Computed values

Crystal; Space group; System; Method; Result
WC-type MoC (112̄0); -; 8.7 Å thick; PBE; "average distance from each atom to its closest neighbor 2.128 Å; film thickness (nucleus to nucleus) 7.103 Å; min. internuclear distance 2.030 Å"
InAlAsSb (112̄0); P3m1, trigonal; 10.8 Å thick; PBEsol; "average distance from each atom to its closest neighbor 2.541 Å; film thickness (nucleus to nucleus) 9.200 Å; min. internuclear distance 2.408 Å"
AlB2-type YB₂ (112̄0); P6/mmm, hexagonal; 8.2 Å thick; r2SCAN; "average distance from each atom to its closest neighbor 2.048 Å; film thickness (nucleus to nucleus) 6.872 Å; min. internuclear distance 1.629 Å"
ordered PbS₀.₅Se₀.₅ (110); P4/mmm, tetragonal; 12.2 Å thick; PBE; "average distance from each atom to its closest neighbor 2.805 Å; film thickness (nucleus to nucleus) 9.178 Å; min. internuclear distance 2.724 Å"
W₂MoGeSi₅ (010); Fmm2, orthorhombic; 20.4 Å thick; LDA; "average distance from each atom to its closest neighbor 2.550 Å; film thickness (nucleus to nucleus) 18.30 Å; min. internuclear distance 2.490 Å"
Co2NiAl; I4/mmm; (100) surface, 5.3 Å film; PBE; "average distance from each atom to its closest neighbor 2.470 Å; film thickness (nucleus to nucleus) 3.643 Å; min. internuclear distance 2.450 Å"
fcc Rh (001); -; 9.5 Å thick; PBEsol; "average distance from each atom to its closest neighbor 2.634 Å; film thickness (nucleus to nucleus) 7.451 Å; min. internuclear distance 2.622 Å"
PdTe2; -; (10-10) film, about 10 Å thick, with Se for the outermost Te; PBEsol; "average distance from each atom to its closest neighbor 2.603 Å; thickness t measured between outermost atomic centres 8.626 Å; substituent–host NN distance in the slab 2.542 Å"
Ga2AlAs3; P3m1; (11-20) surface, 6.1 Å film; PBE; "average distance from each atom to its closest neighbor 2.478 Å; film thickness (nucleus to nucleus) 4.562 Å; min. internuclear distance 2.456 Å"
IrRu2NiGe2; P-4m2; (001) surface, 18.7 Å film; PBE; "average distance from each atom to its closest neighbor 2.498 Å; film thickness (nucleus to nucleus) 16.32 Å; min. internuclear distance 2.398 Å"
Ga₂AlAs₂Sb (112̄0); P3m1, trigonal; 10.3 Å thick; r2SCAN; "average distance from each atom to its closest neighbor 2.473 Å; film thickness (nucleus to nucleus) 9.214 Å; min. internuclear distance 2.414 Å"
ZnP2; P41212; (001) surface, 18.4 Å film; PBEsol; "average distance from each atom to its closest neighbor 2.223 Å; film thickness (nucleus to nucleus) 16.58 Å; min. internuclear distance 2.171 Å"
TaMoS₄; C2/m, monoclinic; nanosheet, 1 monolayer; PBE+D3(BJ); "average distance from each atom to its closest neighbor 2.427 Å; thickness t measured between outermost atomic centres 3.135 Å; cell parameter a 3.247 Å; lattice parameter b 5.628 Å"
NaNbCl₆; P2₁/c, monoclinic; nanosheet, N = 2 layers; PBE+D3(BJ); "average distance from each atom to its closest neighbor 2.416 Å; thickness t measured between outermost atomic centres 18.82 Å; mean spacing of neighbouring layers 9.461 Å"
BaSeO₄ (100); Pnma, orthorhombic; 13.7 Å thick; PBE; "average distance from each atom to its closest neighbor 1.843 Å; film thickness (nucleus to nucleus) 12.02 Å; min. internuclear distance 1.644 Å"
2H delafossite AgCoO₂ (112̄0); -; 7.1 Å thick; PBEsol; "average distance from each atom to its closest neighbor 1.905 Å; film thickness (nucleus to nucleus) 5.591 Å; min. internuclear distance 1.818 Å"
PdIn₂ (010); I4/mmm, tetragonal; 5.5 Å thick; r2SCAN; "average distance from each atom to its closest neighbor 2.865 Å; film thickness (nucleus to nucleus) 3.919 Å; min. internuclear distance 2.787 Å"
ordered Hf₀.₅Zr₀.₅ (112̄0); P6̄m2, hexagonal; 4.8 Å thick; PBEsol; "average distance from each atom to its closest neighbor 2.937 Å; film thickness (nucleus to nucleus) 3.017 Å; min. internuclear distance 2.902 Å"
TiCoSi; Pnma; (100) surface, 6.1 Å film; PBE; "average distance from each atom to its closest neighbor 2.306 Å; film thickness (nucleus to nucleus) 5.804 Å; min. internuclear distance 2.190 Å"
RbBr; -; (001) surface slab, ca. 10 Å thick, outermost rubidium exchanged for silver; PBEsol; "average distance from each atom to its closest neighbor 2.921 Å; thickness t measured between outermost atomic centres 6.336 Å; substituent–host NN distance in the slab 2.674 Å"
SrScSn₂Si₂ (010); Amm2, orthorhombic; 6.4 Å thick; PBEsol; "average distance from each atom to its closest neighbor 2.830 Å; film thickness (nucleus to nucleus) 4.912 Å; min. internuclear distance 2.732 Å"
B2 CoAl (110); Pm3̄m, cubic; 10.0 Å thick; PBEsol; "average distance from each atom to its closest neighbor 2.415 Å; film thickness (nucleus to nucleus) 8.203 Å; min. internuclear distance 2.373 Å"
InGa₅As₆ (101̄0); P31m, trigonal; 18.2 Å thick; PBEsol; "average distance from each atom to its closest neighbor 2.452 Å; film thickness (nucleus to nucleus) 16.96 Å; min. internuclear distance 2.395 Å"
wurtzite MgTe; P63mc; (10-10) surface, 11.9 Å film; PBEsol; "average distance from each atom to its closest neighbor 2.738 Å; film thickness (nucleus to nucleus) 9.760 Å; min. internuclear distance 2.668 Å"